formula, symmetry, system, functional, remark, density of states within about 0.4 eV of the Fermi level [states/eV per atom]
NbMoSSe₃, P3m1, -, PBE+D3(BJ), -, 0.388
GaAl5As6, C2/m, -, r2SCAN, -, 0.234
Zr₄H₇O, P4̄3m, -, PBE, doubtful, 0.294
CdI2-type iridium ditelluride, -, "Si(Ir), 1 of 9 replaced", PBE+D3(BJ), -, 0.475
TaW₃Si₈, Fmmm, "As(Si) (next to 5 Si, 1 Ta and 4 W), 1 of 16 replaced", PBE, -, 0.220
orthorhombic osmium diboride, Pmmn, -, rSCAN, -, 0.200
Mg3CuO4, Pm-3m, "Ga substituting for Cu, 1 in 4", PBEsol, -, 0.144
TiNb₃C₂N₂, P3m1, "Hf(Nb) (site 5 of 6), 5.56% Hf doping", PBEsol, -, 0.534
TaWS₂Se₂, P3m1, "P(S) (next to 3 W), 12.5% P doping", rev-vdW-DF2, -, 0.483
Ta₂W₃CN₄, P6̄m2, -, rSCAN, -, 0.365
Pt₂CuAl₆, P3̄m1, -, r2SCAN, -, 0.331
Hf₂ZrTi₂N₅, R3̄m, "C(N) (next to 6 Hf), 20% C doping", PBEsol, -, 0.343